Simulation summary

Crystal  Space group  Method  Result
Rb2SrZn3F12  R-3m, #166  DFT-r2SCAN  volume magnetization μ0M 0.086 T; spin polarization at the Fermi level -100 %
NiC6N2H4Br2  Pmc21, #26  r²SCAN+rVV10  volume magnetization μ0M 0.11 T
C6H8FeN10O2S2  C2/c, #15  r²SCAN+rVV10  volume magnetization μ0M 0.13 T; spin polarization at the Fermi level -100 %
Tl2SrCu2F7  I4/mmm, #139  DFT-r2SCAN  volume magnetization μ0M 0.064 T; spin polarization at the Fermi level -100 %
Y5Rh2Zn  I4/mcm  DFT-r2SCAN  volume magnetization μ0M 0.020 T; spin polarization at the Fermi level 8 %
K3Pu3SnSe8  R-3m, #166  r²SCAN+rVV10  volume magnetization μ0M 0.36 T; spin polarization at the Fermi level 85 %
Cs4PuCl6  Cmce, #64  r²SCAN+U  volume magnetization μ0M 0.16 T
Mn5(HPO4)2(PO4)2·4H2O  C2/c  r²SCAN+U  volume magnetization μ0M 0.15 T
CdNiRhF6  P-31c, #163  r²SCAN+U  volume magnetization μ0M 0.099 T
VMnPd2  P4/mmm  DFT-r2SCAN  volume magnetization μ0M 0.34 T; spin polarization at the Fermi level -80 %
Y2Fe15Al2  R-3m, #166  DFT-r2SCAN  volume magnetization μ0M 1.61 T; spin polarization at the Fermi level -41 %
MnInCr4S8  F-43m, #216  DFT-r2SCAN  volume magnetization μ0M 0.34 T; spin polarization at the Fermi level 85 %